When a surface Hf atom (bonded to 6 O, and to F of the adsorbate; 1.4 Å below the adsorbate-free surface's top heavy atom; one of 2 alike) beside reacted WF6 (split into F5W (on Hf and O) and F (on Hf)) on HfO2(-111) (monoclinic, clean surface) (coverage 0.76 per nm²) is calculated with r²SCAN+rVV10 (remark: other products may be lower), the smallest bond length d(Hf–O) is 2.07 Å, the Hf-O bond length (max) is 2.20 Å and the substrate–adsorbate bond distance d(Hf–F) is 2.20 Å.